r2SCAN+rVV10 predicts that Cl adatom on clean In0.5Ga0.5As(110) (coverage 0.69 per nm²) (remark: the alloy is an ordered stand-in) has a shortest Cl(adsorbate)-In(surface) bond length of 2.38 Å.
r2SCAN+rVV10 predicts that ZnCl2/bixbyite-In2O3(111) (clean surface) (coverage 0.56 per nm², intact) has a shortest Cl(adsorbate)-In(surface) bond length of 2.69 Å, a shortest Zn(adsorbate)-O(surface) bond length of 1.85 Å and a largest change in Zn-Cl bond length on adsorption of 0.368 Å.
r2SCAN+rVV10 gives clean InP(110) with adsorbed HCl (coverage 0.68 per nm², intact) (remark: at best metastable, as a reacted form is lower in r2SCAN+rVV10) a shortest Cl(adsorbate)-In(surface) bond length of 2.94 Å and a largest change in Cl-H bond length on adsorption of 0.009 Å.
r2SCAN+rVV10 predicts that ZnCl2 adsorbed on the bare a-InGaZnO4 surface (a = amorphous) (coverage 0.86 per nm², intact) (remark: one small patch, and a learned potential made the glass) has a shortest Cl(adsorbate)-In(surface) bond length of 2.61 Å, a shortest Cl(adsorbate)-Zn(surface) bond length of 2.33 Å, a shortest Zn(adsorbate)-O(surface) bond length of 1.91 Å and a largest change in Zn-Cl bond length on adsorption of 0.330 Å.